DFT results

rhombohedrally stacked bilayer MoSi2N4 (AbBcBbA–BcCaCcB), 4 GPa out-of-plane compression, bottom-to-top site notation, anions capitalized | optB86b-vdW (remark: not checked against measurements) | interlayer spacing between the facing atomic planes: 2.719 Å | electrostatic potential step (vacuum above minus below): 256.9 mV | interlayer shear mode of rigid layers: 25.9 cm-1 | interlayer breathing mode of rigid layers: 50.6 cm-1 | mean electrostatic potential at the upper layer's atoms minus the lower's: 250.5 mV